When an ordered alloy with As on 1 of 32 Si sites in Si (space group Fd-3m) (neutral Si31As cell of symmetry I-43m, in tension along [111], other stresses relaxed) is calculated with r2SCAN (remark: run without spin, though a magnetic state lies lower at the highest stress), the shortest Si–As bond length at peak stress among bonds present in the unstrained crystal is 2.4 Å, the longest Si-As distance at maximum stress among pairs that are neighbours in the undeformed lattice is 3.37 Å, the smallest silicon–silicon separation at maximum stress between atoms that were neighbours at zero strain is 2.32 Å and the max. Si-Si interatomic distance at max. stress (zero-strain neighbor list) is 2.80 Å.